Simulation summary

DD-PBE0 on HSE06 geometries gives the Va_O–Ba_Hf center in monoclinic HfO2 (space group P2_1/c, no. 14) (charge -3, spin 1/2, on the O site with 3 Hf at a mean 2.08 Å, about C1 symmetry, nucleus: Hf with 6 O at 2.15 to 2.41 Å, with the most spin) a Voronoi atomic spin population ρ of 0.392 electrons.
PBEsol on HSE06 geometries predicts that the H_i–Sr_La center in hexagonal La2O3 (space group P-3m1, no. 164) (charge -1, spin 1/2, about Cs symmetry, nucleus: La with 7 O at 2.35 to 2.74 Å, 4.84 Å from the atom with the most spin, mean of 2 alike) (remark: this charge is never the stable one) has a Voronoi atomic spin population ρ of 0.005 electrons.
PBEsol on HSE06 geometries predicts that the Va_O–Ca_Y center in cubic Y2O3 (space group Ia-3, no. 206) (charge 0, spin 1/2, on the Y site with 6 O at a mean 2.28 Å, about C1 symmetry, nucleus: Y with 5 O at 2.17 to 2.31 Å, 3.71 Å from the atom with the most spin) has a Voronoi atomic spin population ρ of 0.127 electrons.
hybrid DFT (HSE06) predicts that the Zr_Al–Ca_Al center in α-Al2O3 (space group R-3c, no. 167) (charge -1, spin 1/2, about C3 symmetry, nucleus: Zr with 6 O at 2.07 to 2.14 Å, part of the defect and with the most spin) has a Voronoi atomic spin population ρ of 0.670 electrons, a PAW-sphere s spin population of the atom of 0.062 electrons, an atomic p spin population ρ_p (PAW sphere) of -0.002 electrons, a d-projected spin magnetization within the atom's PAW sphere of 0.516 electrons and a f-electron spin density integrated over the atomic PAW sphere of 0.001 electrons.
r2SCAN on HSE06 geometries predicts that Co on Ti's site in rutile TiO2 (space group P42/mnm) (charge +1, spin 1, about C1 symmetry, nucleus: Co with 6 O at 1.81 to 1.92 Å, part of the defect, 1.81 Å from the atom with the most spin) (remark: this charge is never the stable one) has a Voronoi atomic spin population ρ of 0.637 electrons.
r2SCAN on HSE06 geometries predicts that the Fe_i–Au_Si center in c-Si (charge +1, spin 1, about Cs symmetry, nucleus: Si with 4 Si at 2.35 to 2.41 Å and 1 Fe at 2.66 Å, 2.66 Å from the atom with the most spin) (remark: may be spin-contaminated) has a Voronoi atomic spin population ρ of 0.010 electrons.
r2SCAN on HSE06 geometries predicts that the F_O–F_O center in ordered Hf0.5Zr0.5O2 (space group Pc, no. 7) (polar orthorhombic phase, Hf and Zr in alternate (001) planes, charge -1, spin 1/2, on the O site with 1 Hf and 2 Zr at a mean 2.11 Å and the O site with 1 Hf and 2 Zr at a mean 2.11 Å, about C1 symmetry, nucleus: Zr with 5 O at 2.17 to 2.80 Å and 2 F at 2.20 to 2.32 Å, with the most spin) (remark: this charge is never the stable one) has a Voronoi atomic spin population ρ of 0.425 electrons.
hybrid DFT (HSE06) predicts that an Au_Al center in wurtzite AlN (space group P6_3mc, no. 186) (charge +1, spin 3/2, about C3v symmetry, nucleus: Au with 4 N at 2.11 to 2.12 Å, part of the defect and with the most spin) has a Voronoi atomic spin population ρ of 0.799 electrons, a PAW-sphere s spin population of the atom of -0.042 electrons, an atomic p spin population ρ_p (PAW sphere) of 0.164 electrons and a d-projected spin magnetization within the atom's PAW sphere of 0.631 electrons.
r2SCAN on HSE06 geometries predicts that a vanadium atom occupying a silicon lattice site paired with a fluorine atom occupying a carbon lattice site in 4H-SiC (4H polytype, charge +1, spin 3/2, on the hexagonal site of C and the quasi-cubic site of Si, about C1 symmetry, nucleus: Si with 3 C at 1.85 to 1.87 Å, 3.16 Å from the atom with the most spin) (remark: this charge is never the stable one; a state with opposed spins is lower; the ground state is unsure) has a Voronoi atomic spin population ρ of 0.432 electrons.
DD-PBE0 on HSE06 geometries gives the S_As–N_As center in zinc-blende GaAs (space group F-43m, no. 216) (charge 0, spin 1/2, about Cs symmetry, nucleus: Ga with 4 As at 2.45 to 2.47 Å, 7.57 Å from the atom with the most spin) (remark: this charge is never the stable one; probably depends on the cell's size) a Voronoi atomic spin population ρ of 0.013 electrons.
r2SCAN on HSE06 geometries predicts that the N_O–La_Zr center in monoclinic ZrO2 (space group P2_1/c, no. 14) (charge +1, spin 1/2, on the O site with 3 Zr at a mean 2.09 Å, about C1 symmetry, nucleus: La with 6 O at 2.24 to 2.44 Å and 1 N at 2.94 Å, part of the defect, 2.94 Å from the atom with the most spin) has a Voronoi atomic spin population ρ of 0.000 electrons.
PBEsol on HSE06 geometries predicts that an In_P center in zinc-blende InP (space group F-43m, no. 216) (charge +2, spin 1, about C3v symmetry, nucleus: P with 4 In at 2.52 to 2.57 Å, 4.3 Å from the atom with the most spin, mean of 6 alike) (remark: the ground state is unsure) has a Voronoi atomic spin population ρ of 0.062 electrons.